Calculated properties

Ag<sub>3</sub>LiNa<sub>2</sub>C<sub>6</sub> [R32] was studied in PBEsol, where its atomic volume equals 19.6 Å³/atom. TlCaSbBr<sub>2</sub>Cl<sub>4</sub> [C2] (uniaxially strained by +3% along [001]) was studied in MACE-MPA-0 (machine-learned potential), where its atomic volume equals 37.2 Å³/atom.